Simulation summary

Formula  Space group  Functional  n (r²SCAN)  Birefringence Δn (r2SCAN)
RbIn$_{3}$O$_{5}$  Pnma  r²SCAN, on the structure from r²SCANh, of the electrons alone, at long wavelengths  1.939  0.127